Simulation summary

## IrPTi [P6_3mc, hexagonal]
r²SCAN results
atomic volume: 14.7 Å³/atom

## CdCo2InPd2Sc2 [P4mm, tetragonal], double counting: fixed, bands: pbesol, kelvin: 600
PBEsol+DMFT at 600 K with a fixed double counting, paramagnetic results
energy gap from paramagnetic DMFT: 0.0 eV
DMFT mass enhancement: 1.64
electronic specific heat coefficient γ per formula unit from dynamical mean-field theory: 24.3 mJ/(mol K²)
largest PM-state long-lived site magnetic moment along one axis calculated with DMFT: 0.47 μB
largest instantaneous local magnetic moment along one axis from DMFT: 1.46 μB

## Be37P26Si5 [C222, orthorhombic]
r²SCAN results
shear modulus: 77 GPa
elastic modulus: 182 GPa

## CuFeO5V [Pnma, orthorhombic]
r²SCAN results
largest local moment: 3.65 μB
Js: 0.00 T
ferromagnetic stabilization energy relative to the lowest competing magnetic order: -98 meV per magnetic atom

## CuFe2Ge [P4/mmm, tetragonal]
r²SCAN results
remark: the magnetic order is undecided
largest local moment: 2.84 μB
Js: 0.00 T
abs(P(EF)): 0.00 %
ferromagnetic stabilization energy relative to the lowest competing magnetic order: -3 meV per magnetic atom

## Co6Cr3H10Ni [C2/m, monoclinic]
r²SCAN results
shear modulus: 81 GPa
elastic modulus: 204 GPa

## FeLuSi2 [Cmcm, orthorhombic], double counting: fixed, bands: r2scan, kelvin: 600
r²SCAN+DMFT at 600 K with a fixed double counting, paramagnetic results
energy gap from paramagnetic DMFT: 0.0 eV
largest PM-state long-lived site magnetic moment along one axis calculated with DMFT: 0.90 μB
largest instantaneous local magnetic moment along one axis from DMFT: 1.89 μB

## AcCuO3 [Pm-3m, cubic]
r²SCAN+U results
atomic volume: 12.0 Å³/atom

## (110)-oriented BaO3Ta surface [Pm-3m, cubic]
GGA-PBEsol results
workfunction: 3.16 eV

## B6W [Pmm2, orthorhombic]
r²SCAN results
density: 7.05 g/cc
decomposition energy ΔEd (compound minus competing phases): 123 meV per atom
cohesive energy of the solid: 6.50 eV atom⁻¹
density of states at the Fermi energy: 0.14 per eV per atom

## CoAs [Pnma]
r²SCAN+rVV10 results
total magnetic moment per atom: 0.17 μB/atom

## GeO3Pt [P2_1/c, monoclinic]
r²SCAN results
E_form: -1.23 eV atom⁻¹